gaseous ReOF5⁻, doublet, anion of: pentafluorooxorhenium | ωB97X-D3(BJ) | largest angle subtended at Re by F and O: 180 deg